crystal & case & method & remark & share of the named motion in the band [%] \\
\hline
Q³ α-cristobalite SiO$_2$(101) surface (4.9 SiOH nm⁻²) & band of the rock of CH3 bonded to N (mixed with the antisymmetric N-C stretch of CH3 bonded to N; the 4th highest in wavenumber of 4 such; one mode per cell) at the reacting site after the step O-H* + SiMe2(NMe2)2 → O-SiMe2(NMe2)* + HNMe2, cell area 1.6 nm² & r2SCAN+rVV10 & the product may have lower forms & 55 \\